First-principles data

Within DFT-PBEsol, HfTiNbPb [P4mm] is found to have a bulk modulus B of 121 GPa. TiNbNi<sub>2</sub>Zn<sub>2</sub> [P-3m1] (ε<sub>biax</sub> = -0.75% in the (0001) plane) was studied in DFT-PBEsol, where its density of electronic states g(E) within roughly 0.2 eV on either side of the Fermi level equals 0.453 states/eV per atom, its strain-induced change in total energy equals 2.159 meV/atom and its direction-averaged in-plane stress σ<sub>ip</sub> (positive for tension) equals -2.930 GPa. Within hybrid DFT (HSE06), ordered In<sub>0.5</sub>Al<sub>2.5</sub>BN<sub>4</sub> [P3m1] is found to have a calculated bandgap energy of 2.2 eV. Ca<sub>3</sub>Bi<sub>3</sub>As<sub>2</sub>PS<sub>3</sub> [Cm] was studied in DFT-PBEsol, where its directional harmonic mean hole mass ⟨1/m<sub>h</sub>*⟩⁻¹ equals 0.407 mₑ. Within SCAN, SnPbMg<sub>2</sub>Se<sub>2</sub>Te<sub>2</sub> [P3m1] (ε<sub>biax</sub> = -3% in the (0001) plane) is found to have a strong-absorption edge at α = 10 × 10⁴ cm⁻¹ of 2.271 eV, a reflectivity at 589 nm of 34.68 %, a refractive index at 589 nm of 3.853, a 589 nm extinction coefficient of 0.205, a refractive index at 193 nm of 1.725 and a 193 nm extinction coefficient of 1.681. SrNiSO<sub>6</sub> [P312] was studied in DFT (r2SCAN), where its theoretical density equals 4.415 g/cc, its mean nearest-neighbour distance equals 1.775 angstrom, its lattice parameter a equals 4.707 angstrom, its lattice parameter c equals 5.379 angstrom and its mean distance between the sulfur site and the 6 closest atoms equals 1.660 angstrom. Rb<sub>2</sub>CaMgSb<sub>2</sub> [P-4m2] was studied in DFT (LDA) (remark: doubtful), where its directional harmonic mean hole mass ⟨1/m<sub>h</sub>*⟩⁻¹ equals 0.807 mₑ. Within TPSS, ScGaN2 [R-3m] is found to have a volume of 11 Å³/atom. Within r2SCAN+D3(BJ), Al2SeS [P-3m1] is found to have a volume of 23 Å³/atom. Within r2SCAN+rVV10, Sn<sub>2</sub>AlTaO<sub>6</sub> [R-3] is found to have a ΔE<sub>f</sub> of -2.5 eV per atom. Mo<sub>3</sub>Se<sub>2</sub>S<sub>2</sub> [C2/m] was studied in DFT (r2SCAN), where its volume equals 18 Å³/atom. Within MS-B86bl, CrMn<sub>2</sub>Ni [Fm-3m] (remark: doubtful) is found to have a total magnetic moment per atom of 1.4 μ_B/atom.